Computed values

SrMnF4 (I4/mcm) by r²SCAN+rVV10 (remark: doubtful: it includes the strain energy of another functional's geometry) → formation energy -3.55 eV atom⁻¹
CdBe₃Te₄ (Cm) by LAK (remark: doubtful: it includes the strain energy of another functional's geometry) → formation energy -0.33 eV atom⁻¹
CrZrCN (R3m) by PBE (remark: not the ground state) → formation energy -0.71 eV atom⁻¹
β-NiZn (Pm-3m) by WC → formation energy -0.31 eV atom⁻¹
FeCoNi₂ (Pmmm) by rev-vdW-DF2 (remark: not the ground state; doubtful: it includes the strain energy of another functional's geometry) → formation energy 0.09 eV atom⁻¹
In₂Al₃P₂As₃ (R3m) by optB86b-vdW (remark: doubtful: it includes the strain energy of another functional's geometry) → formation energy -0.37 eV atom⁻¹
BeZnS2 (P-6m2) by LDA → formation energy -0.69 eV atom⁻¹
pyrite-type OsS₂ (Pa-3) by BLYP → formation energy -0.34 eV atom⁻¹; vs expt.: formation enthalpy = -35 kcal/mol, or -0.506 eV/atom (298 K)